[rev-vdW-DF2] CH3C(O)CC(CH)O adsorbed on Ir(211): shortest interfacial C–Ir bond, adsorbate C to surface Ir = 2.05 angstrom, shortest interfacial O–Ir bond, adsorbate O to surface Ir = 2.07 angstrom, max. C-C bond length (adsorbate) = 1.50 angstrom, d_max(C-O) within the adsorbate = 1.30 angstrom